Computed values

[RPBE] Pd diffusion along the coincidence interface of Cu(111) with Si-terminated 3C-SiC(111), matched at 13:9 surface cells, rotated by 13.9°, SiC strained by -1.4% and -1.4% (remark: the same calculation in r2SCAN missed its lab check; an idealized interface): solute segregation energy from the preferred site in bulk copper (negative for binding) = -0.26 eV
[r²SCAN+rVV10] α-cristobalite SiO2(101) with single silanols (one OH per surface Si) at 4.9 per nm², reaction O-Ni(C5H5)* + NH3 → O-Ni(NH2)* + CpH (co-reactant's ligand exchange; following O-H* + NiCp2 → O-Ni(C5H5)* + CpH; the grafted Ni is bonded to one O of the surface), in-plane supercell area 1.63 nm² (remark: this method missed its lab check on barriers): activation barrier relative to the adsorbed state = 2.07 eV, saddle-point energy relative to the separated reactants = 1.02 eV, reverse reaction barrier relative to the adsorbed product state = 0.60 eV, energetic span δE, max(Ej − Ei) with state j after state i, desorption included = 2.44 eV
[harmonic transition-state theory on r²SCAN+rVV10//rev-vdW-DF2] the reaction CH2CH(O)CCH* + O* → CHCCH(CH)O* + OH* on Ir(100) (remark: the same calculation in rev-vdW-DF2 missed its lab check on barriers): log10(kf/s⁻¹) at 200 °C, per site at unit coverages = 3.2, log10(kf/s⁻¹) at 300 °C, per site at unit coverages = 4.9, log10(kf/s⁻¹) at 400 °C, per site at unit coverages = 6.2, log10(k_rev/s⁻¹) at 300 °C, per site at unit coverages = 2.4
[r²SCAN+rVV10 on rescaled r²SCAN geometries] Mo3Al in Pm-3n, He_{i} defect, preferred site, He(g) reference state (remark: not checked against measurements): solution energy without ZPE correction = 5.08 eV, ZPE-corrected solution energy (ZPE from r2SCAN) = 5.18 eV
[HSE06 on r²SCAN geometries] amorphous In-Ga-Zn-O (In:Ga:Zn = 1:3:2), Ga atom (neighbours O at 1.78, 1.83, 1.84 and 1.96 Å; nearest metal Ga at 2.79 Å; 3.25 Å from the defect) at an O vacancy (charge +2; the missing O was bonded to 3 Ga; nearest metals Ga at 1.9 Å, Ga at 2.1 Å, Ga at 2.4 Å, Ga at 3.3 Å and Ga at 3.3 Å) (remark: such values missed their lab check; a learned potential made the glass; includes a lasting rearrangement of the glass): NQCC C_Q for Ga-71 = 32.0 MHz, electric field gradient asymmetry parameter = 0.54
[LAK on r²SCAN geometries] Zn2SnO4 (P4122) containing 7.7×10²⁰ cm⁻³ substitutional H on O sites (1.56% site fraction), neutral dopants in a periodic supercell, site with 3 Zn and 1 Sn neighbours, lattice fixed at the undoped host's r2SCAN values, site symmetry 1, without spin-orbit coupling (remark: the same calculation in HSE06 missed its lab check): computed carrier-induced bandgap shift at matched electron density (undoped host, uniform neutralising background) = -0.004 eV, blue shift of the absorption edge of the undoped host at the same electron concentration in jellium = 0.940 eV, optical effective mass for the same electron doping modelled by a uniform neutralising background instead of dopants = 0.399 m0, Drude plasma frequency of the pristine host with the same electron concentration and a uniform compensating background = 1.63 eV
[PBEsol on r²SCAN geometries] HfN in Fm-3m, Rh diffusion via vacancies, N-site substitutional–vacancy pair, vacancy also on the N site (remark: not checked against measurements): impurity–vacancy binding energy (positive if attractive) = 0.05 eV
[r²SCAN] CoSi in P213, freestanding 1.86 nm thick membrane with (110) surface orientation, made, 36 layers of atoms, both sides ending in Si and cut 0.58 Å out from the next Co/Si plane, temperature 300 K, conduction along [001] (remark: not checked against measurements; magnetic here, unlike the bulk, perhaps spuriously; functionals differ widely on its moments): ballistic conductance per unit width for a Fermi level shift of -0.2 eV = 5.02 G₀/nm, ballistic conductance per unit width for a Fermi level shift of -0.1 eV = 3.56 G₀/nm, ballistic conductance per unit width for a Fermi level shift of +0.1 eV = 3.23 G₀/nm, ballistic conductance per unit width for a Fermi level shift of +0.2 eV = 4.57 G₀/nm
[rev-vdW-DF2] the reaction CH3NC* → CH2NC* + H* on Si/Ti-terminated C54-TiSi2(131) (axes a < b < c) (remark: this method missed its lab check): energy barrier for the surface reaction from the adsorbed initial state = 0.84 eV
[rev-vdW-DF2] CHOH on Ru(10-15) with 8.9 preadsorbed CO per nm², slab cell with a surface area of 1.35 nm² (remark: the search may have missed a lower arrangement of the layer): net Bader charge of the adsorbate = -0.18 e, change in surface work function after adsorption = -0.29 eV, largest harmonic frequency of the adsorbed species = 3285 cm-1
[HSE06] interstitial hydrogen in amorphous indium tin oxide (In:Sn = 5:1), 155-atom cell, configuration 6, Fermi energy at the conduction band edge, ½H2 reference (remark: a learned potential made the glass; not checked against measurements): formation energy of the most favorable site in the +1 charge state = -1.75 eV, defect formation energy at the lowest-energy site (q = -1, only the hydride counted for q = -1) = 1.36 eV
[transition-state theory on r²SCAN+rVV10] Zr2Al2O7 glass, reaction Zr-O + HBr → Zr-Br + H-O of one molecule with one Zr-O bond, attack at Zr in 7-fold O coordination, breaking a typical 2.19 Å bond to O, which has 1 Al and 3 Zr nearest neighbors and bond angles of 101°, 105° and 114° with that bond (remark: not checked against measurements; a learned potential made the glass; other bonds change too; the search is unsure in glasses with a metal; the highest of 2 saddles; the attacked bond doesn't fully break; no tunnelling or back reaction): base-10 logarithm of the unimolecular rate constant in s⁻¹ for reaction of the pre-reactive complex at 400 °C = 11.5, decadic logarithm of the rate in s⁻¹, normalised per bond, with the dissolved molecules in equilibrium with 1 bar of gas at 400 °C = -28.1, base-10 logarithm of the unimolecular rate constant in s⁻¹ for reaction of the pre-reactive complex at 900 °C = 12.2, decadic logarithm of the rate in s⁻¹, normalised per bond, with the dissolved molecules in equilibrium with 1 bar of gas at 900 °C = -14.1